Calculated properties

| crystal | symmetry | case | functional | remark | result |
|---|---|---|---|---|---|
| a-Ti0.7Si0.3O1.22N0.52/4H-SiC | - | - | r2SCAN with hybrid band edges | a learned potential made the glass; this method failed a lab check: barrier for electrons | electron barrier from 4H-SiC into Ti0.7Si0.3O1.22N0.52 -0.387 eV |
| C16H12K2O6 | #14 | Cl atom occupying an O lattice site, at (0.08, 0.66, 0.32) on a 4e lattice site | r2SCAN+rVV10 with HSE06 band edges | - | E_c − ε(−1/0) 0.05 eV |